First-principles data

clean Ru(0001) surface, reaction MoO2Cl2 → MoO2Cl* + Cl* at a full inhibitor layer of 3-hexyne (bound by hexyne → C6H9* + ½ H2; 3.2 per nm²), less one molecule per cell,, 1.57 nm² supercell by optB88-vdW//r²SCAN+rVV10 (remark: not checked against measurements) -> reaction energy with the products still adsorbed, referenced to the separated reactants -2.23 eV